Calculated properties

1. WUO6 (No. 75): r2SCAN+U bulk modulus B 63 GPa
2. Cu3NaO2 (No. 72): r2SCAN bulk modulus B 87 GPa
3. Sn2SbSe (R-3m): r2SCAN+rVV10 bulk modulus B 58 GPa
4. B5As4P (No. 82): r2SCAN bulk modulus B 147 GPa